At the DFT-r2SCAN level, hexagonal tantalum mononitride (No. 187) (WC-type phase, hydrostatically compressed to 8 GPa, then stretched along [2-1-10], other stresses kept at their preload values, stress and strain measured from the preloaded state) shows an ε_trans (⊥ load, ⊥ [0001]) at ε_axial = +27.5% of -10.1 %.
At the DFT-r2SCAN level, ZnO (P63mc) (wurtzite structure, in tension along [0001], other stresses relaxed) shows a transverse strain along [2-1-10] at 1% tensile strain of -0.3 %, a transverse strain along [2-1-10] at 2.5% tensile strain of -0.8 %, a transverse strain along [2-1-10] at 5% tensile strain of -1.6 %, a transverse strain along [2-1-10] at 7.5% tensile strain of -2.3 %, a transverse strain along [2-1-10] at 10% tensile strain of -2.9 % and a transverse strain along [2-1-10] at 12.5% tensile strain of -3.4 %.
According to DFT-r2SCAN, trigonal silicon dioxide (No. 152) (α-quartz structure, uniaxial tension along [10-10], all other stress components relaxed) has an ε_trans (⊥ load, ⊥ [-12-10]) at ε_axial = +1% of -0.1 %, an ε_trans (⊥ load, ⊥ [-12-10]) at ε_axial = +2.5% of -0.3 %, an ε_trans (⊥ load, ⊥ [-12-10]) at ε_axial = +5% of -0.9 %, an ε_trans (⊥ load, ⊥ [-12-10]) at ε_axial = +7.5% of -2.0 %, an ε_trans (⊥ load, ⊥ [-12-10]) at ε_axial = +8.8% of -2.7 % and an ε_trans (⊥ load, ⊥ [-12-10]) at ε_axial = +10% of -3.5 %.
According to DFT-r2SCAN, tetragonal molybdenum disilicide (No. 139) (C11b, tension ∥ [111], all other σij = 0) (remark: past the first instability in r2SCAN) has a transverse strain along [1-10] at 12.5% tensile strain of -1.9 %, a transverse strain along [1-10] at 15% tensile strain of -2.1 %, a transverse strain along [1-10] at 16.3% tensile strain of -2.3 %, a transverse strain along [1-10] at 16.9% tensile strain of -2.3 %, a transverse strain along [1-10] at 17.5% tensile strain of -2.3 % and a transverse strain along [1-10] at 18.1% tensile strain of -2.3 %.
At the DFT-r2SCAN level, cubic indium(III) phosphide (No. 216) (uniaxial tension along [111] superimposed on a constant hydrostatic tensile stress of 2 GPa, other stress components relaxed, stress and strain relative to the hydrostatic state) shows a transverse strain along [1-10] at 1% tensile strain of -0.2 %, a transverse strain along [1-10] at 2.5% tensile strain of -0.5 %, a transverse strain along [1-10] at 5% tensile strain of -0.8 %, a transverse strain along [1-10] at 7.5% tensile strain of -1.1 %, a transverse strain along [1-10] at 10% tensile strain of -1.4 % and a transverse strain along [1-10] at 12.5% tensile strain of -1.5 %.
At the DFT-r2SCAN level, cubic nickel monoaluminide (No. 221) ([111] tensile test at a constant confining pressure of 8 GPa, other stresses relaxed, stress and strain measured from the hydrostatically compressed state) (remark: past the first instability in r2SCAN) shows a transverse strain along [1-10] at 30% tensile strain of -6.1 % and a transverse strain along [1-10] at 32.5% tensile strain of -6.6 %.
According to DFT-r2SCAN, an ordered alloy formed by replacing 1 out of every 8 Ga atoms with Sc in gallium(III) arsenide (No. 216) (cell formula Ga7ScAs8, SG F-43m, charge 0, tensile axis [111], other σij = 0) has an ε_trans (⊥ load, ⊥ [1-10]) at ε_axial = +14.1% of -2.2 %, an ε_trans (⊥ load, ⊥ [1-10]) at ε_axial = +15% of -2.3 %, an ε_trans (⊥ load, ⊥ [1-10]) at ε_axial = +15.6% of -2.3 %, an ε_trans (⊥ load, ⊥ [1-10]) at ε_axial = +16.2% of -2.3 % and an ε_trans (⊥ load, ⊥ [1-10]) at ε_axial = +17.5% of -2.3 %.
According to DFT-r2SCAN, an ordered alloy formed by replacing 1 out of every 8 Ge atoms with Sn in germanium (No. 227) (cell formula Ge7Sn, SG P-43m, charge 0, tensile axis [111], other σij = 0) has a transverse strain along [1-10] at 15% tensile strain of -1.4 %, a transverse strain along [1-10] at 17.5% tensile strain of -1.6 % and a transverse strain along [1-10] at 20% tensile strain of -1.9 %.
According to DFT-r2SCAN, an ordered alloy formed by replacing 1 out of every 2 Al atoms with Y in aluminum nitride (No. 186) (hexagonal wurtzite, P3m1-symmetric AlYN2 cell with no net charge, containing pure Y (0001) atomic layers, stretched along [0001], free of lateral and shear stress) has a transverse strain along [2-1-10] at 1% tensile strain of -0.4 %, a transverse strain along [2-1-10] at 2.5% tensile strain of -0.9 %, a transverse strain along [2-1-10] at 5% tensile strain of -1.7 %, a transverse strain along [2-1-10] at 7.5% tensile strain of -2.3 %, a transverse strain along [2-1-10] at 10% tensile strain of -2.9 % and a transverse strain along [2-1-10] at 12.5% tensile strain of -3.3 %.
According to r2SCAN+rVV10, hexagonal carbon (No. 194) (layered graphitic form, fully relaxed tensile deformation in the [2-1-10] direction) has an ε_trans (⊥ load, ⊥ [0001]) at ε_axial = +15% of -1.9 %, an ε_trans (⊥ load, ⊥ [0001]) at ε_axial = +17.5% of -2.1 %, an ε_trans (⊥ load, ⊥ [0001]) at ε_axial = +18.8% of -2.1 %, an ε_trans (⊥ load, ⊥ [0001]) at ε_axial = +19.4% of -2.2 %, an ε_trans (⊥ load, ⊥ [0001]) at ε_axial = +20% of -2.2 % and an ε_trans (⊥ load, ⊥ [0001]) at ε_axial = +22.5% of -2.3 %.
At the DFT-r2SCAN level, an ordered alloy formed by replacing 1 out of every 16 Si atoms with C in silicon (No. 227) (cell formula Si15C, SG F-43m, charge 0, tensile axis [111], other σij = 0) (remark: the structure may change to another form before the highest stress) shows a transverse strain along [1-10] at 10.6% tensile strain of -1.4 %, a transverse strain along [1-10] at 11.2% tensile strain of -1.4 %, a transverse strain along [1-10] at 12.5% tensile strain of -1.6 %, a transverse strain along [1-10] at 15% tensile strain of -1.6 %, a transverse strain along [1-10] at 17.5% tensile strain of -1.7 % and a transverse strain along [1-10] at 18.8% tensile strain of -1.7 %.
According to DFT-r2SCAN, cubic copper (No. 225) (under uniaxial compression along [110], all other stress components relaxed) (remark: past the first instability in r2SCAN) has a transverse strain ε⊥ orthogonal to [001] and the load under an applied compressive strain of 20% of 0.0 %, a transverse strain ε⊥ orthogonal to [001] and the load under an applied compressive strain of 22% of -0.5 %, a transverse strain ε⊥ orthogonal to [001] and the load under an applied compressive strain of 24% of 0.6 %, a transverse strain ε⊥ orthogonal to [001] and the load under an applied compressive strain of 26% of -0.1 %, a transverse strain ε⊥ orthogonal to [001] and the load under an applied compressive strain of 28% of 1.5 % and a transverse strain ε⊥ orthogonal to [001] and the load under an applied compressive strain of 30% of 0.9 %.
According to DFT-r2SCAN, hexagonal gallium(III) nitride (No. 186) (wurtzite phase, tensile loading along [2-1-10] at a fixed pressure of −2 GPa, remaining stresses relaxed, stress and strain measured from the hydrostatically loaded crystal) has an ε_trans (⊥ load, ⊥ [0001]) at ε_axial = +30% of -13.0 %.